Within DFT-LDA, AgCu₂AsSe₄ (space group I4̄2m) (lattice fixed to that of AgCu₂SbSe₄) is found to have a near-Fermi-level density of states (DOS, window half-width ≈ 0.2 eV) of 0.324 states/eV per atom. Within WC, CoAu₇ (space group Fm3̄m) (remark: not the ground state) is found to have a near-Fermi-level density of states (DOS, window half-width ≈ 0.2 eV) of 0.901 states/eV per atom, an electron spin polarization in an energy window around EF of -62.79 % and a maximum local spin moment of 1.900 μ_B. Within GGA-PBEsol, Zr3PbC (space group Cmcm) (-1.6% biaxial strain in the (010) plane) is found to have a near-Fermi-level density of states (DOS, window half-width ≈ 0.2 eV) of 0.486 states/eV per atom, a strain energy per atom of 5.585 meV/atom and a mean in-plane stress (negative in compression) of -2.829 GPa. VTiMoS₆ (space group P3m1) (lattice fixed to that of WTiMoS₆) was studied in MS0 (remark: doubtful: the average over energy may be far from the value at the Fermi level itself, and can even change the other way), where its near-Fermi-level density of states (DOS, window half-width ≈ 0.2 eV) equals 0.164 states/eV per atom.